Calculated properties

gas-phase reaction NbPhF4 → NbF4 + Ph / a collision-limit estimate on PBE0-D3(BJ) (remark: not checked against measurements) / upper bound on log10(k∞/s⁻¹) at 200 °C: -9.8 / upper bound on log10(k∞/s⁻¹) at 300 °C: -4.6 / upper bound on log10(k∞/s⁻¹) at 400 °C: -1.0
gas-phase reaction B(NiPr2)3 → B(NiPr2)2 + NiPr2 / a collision-limit estimate on ωB97M-V//PBE0-D3(BJ) (remark: not checked against measurements) / upper bound on log10(k∞/s⁻¹) at 200 °C: -21.8 / upper bound on log10(k∞/s⁻¹) at 300 °C: -14.0 / upper bound on log10(k∞/s⁻¹) at 400 °C: -8.6
gas-phase reaction Ga(iPrCp) → Ga + iPrCp / a collision-limit estimate on ωB97M(2)//PBE0-D3(BJ) (remark: not checked against measurements) / upper bound on log10(k∞/s⁻¹) at 200 °C: -22.2 / upper bound on log10(k∞/s⁻¹) at 300 °C: -15.4 / upper bound on log10(k∞/s⁻¹) at 400 °C: -10.5
gas-phase reaction BH3(NCMe) → BH3 + MeCN, NCMe: acetonitrile / a collision-limit estimate on ωB97M-V//PBE0-D3(BJ) (remark: not checked against measurements) / upper bound on log10(k∞/s⁻¹) at 200 °C: 7.9 / upper bound on log10(k∞/s⁻¹) at 300 °C: 9.5 / upper bound on log10(k∞/s⁻¹) at 400 °C: 10.6
gas-phase reaction SiF3(acac) → SiF2(acac) + F, acac: acetylacetonato / a collision-limit estimate on ωB97M(2)//PBE0-D3(BJ) (remark: not checked against measurements) / upper bound on log10(k∞/s⁻¹) at 200 °C: -37.2 / upper bound on log10(k∞/s⁻¹) at 300 °C: -27.7 / upper bound on log10(k∞/s⁻¹) at 400 °C: -21.0
the gas-phase reaction Cr(CO)5(OH2) → Cr(CO)5 + H2O / a collision-limit estimate on CCSD(T)//PBE0-D3(BJ) (remark: not checked against measurements; a structure keeps a stray imaginary mode) / upper bound on log10(k∞/s⁻¹) at 200 °C: 8.0 / upper bound on log10(k∞/s⁻¹) at 300 °C: 9.5 / upper bound on log10(k∞/s⁻¹) at 400 °C: 10.5
the gas-phase reaction [Cu(OtBu)]2 → 2 Cu(OtBu) / a collision-limit estimate on PBE0-D3(BJ) (remark: not checked against measurements) / upper bound on log10(k∞/s⁻¹) at 200 °C: -5.3 / upper bound on log10(k∞/s⁻¹) at 300 °C: -1.0 / upper bound on log10(k∞/s⁻¹) at 400 °C: 2.0
gas-phase reaction Zr(SH)4 → Zr(SH)3 + SH / a collision-limit estimate on r2SCAN-D4//PBE0-D3(BJ) (remark: not checked against measurements) / upper bound on log10(k∞/s⁻¹) at 200 °C: -22.3 / upper bound on log10(k∞/s⁻¹) at 300 °C: -15.2 / upper bound on log10(k∞/s⁻¹) at 400 °C: -10.2
gas-phase reaction SnMe(NH2)3 → Sn(NH2)3 + Me / a collision-limit estimate on ωB97M-V//PBE0-D3(BJ) (remark: not checked against measurements) / upper bound on log10(k∞/s⁻¹) at 200 °C: -12.5 / upper bound on log10(k∞/s⁻¹) at 300 °C: -7.2 / upper bound on log10(k∞/s⁻¹) at 400 °C: -3.5
gas-phase reaction Ru(CO)4(CNMe) → Ru(CO)3(CNMe) + CO, CNMe: methyl isocyanide / a collision-limit estimate on PBE0-D3(BJ) (remark: not checked against measurements) / upper bound on log10(k∞/s⁻¹) at 200 °C: 2.9 / upper bound on log10(k∞/s⁻¹) at 300 °C: 5.6 / upper bound on log10(k∞/s⁻¹) at 400 °C: 7.5
gas-phase reaction MgCp2(NH3) → MgCp2 + NH3 / a collision-limit estimate on ωB97M-V//PBE0-D3(BJ) (remark: not checked against measurements) / upper bound on log10(k∞/s⁻¹) at 200 °C: 11.9 / upper bound on log10(k∞/s⁻¹) at 300 °C: 12.6 / upper bound on log10(k∞/s⁻¹) at 400 °C: 13.1
gas-phase reaction BaF2 → BaF + F / a collision-limit estimate on r2SCAN-D4//PBE0-D3(BJ) (remark: not checked against measurements) / upper bound on log10(k∞/s⁻¹) at 200 °C: -49.3 / upper bound on log10(k∞/s⁻¹) at 300 °C: -37.9 / upper bound on log10(k∞/s⁻¹) at 400 °C: -29.9